Computed values

Compound, Space group, Case, Functional, Remark, Result
YScSi, "I4/mmm, No. 139", -, LDA, -, V/N 21 Å^3/atom
NiPt2, "Fm-3m, No. 225", -, TPSS, -, magnetization M 0.6 μ_B/atom
SrRuO3, "Cmcm, No. 63", P = 20 GPa, rSCAN, "doubtful: the k-mesh, or the interpolation on it, may be too coarse", total density of states (TDOS) at EF 0.325 states/eV per atom
MnFeCo3Ni3, "P-4m2, No. 115", biaxially strained by +2% in the (001) plane, MEAM (force field), -, V/N 11 Å^3/atom
α-LiGaO2, -, +2.4% uniaxial strain parallel to [11-20], MACE-MPA-0+D3(BJ) (machine-learned potential), -, "elastic strain energy 4.194 meV atom⁻¹; uniaxial stress (+ tensile, − compressive) 6.235 GPa"
Li2Co12P7, "P-6, No. 174", -, PBE, -, maximum atom-resolved spin moment 0.000 μ_B
HfZr7N8, "C2/m, No. 12", -, PBE, doubtful: it includes the strain energy of another functional's geometry, ΔEf -1.8 eV atom⁻¹
Y2Se2Te, "I-4m2, No. 119", -, PBEsol, -, electron effective mass 0.21 m_e
MnFe2Ni3, "Pmmm, No. 47", biaxially strained by -3.6% in the (100) plane, MEAM (force field), -, V/N 11 Å^3/atom
Mg2Sb3AsO12, Cmm2, -, r2SCAN, -, theoretical smallest valence-to-conduction band gap at the same k-point 1.851 eV
Cs2SnI6, "Fm-3m, No. 225", -, PBE, -, theoretical energy gap 0.3 eV
zinc-blende SnGe, -, -, PBE, without LO-TO splitting, maximum zone-center phonon frequency (no LO-TO splitting) 220 cm⁻¹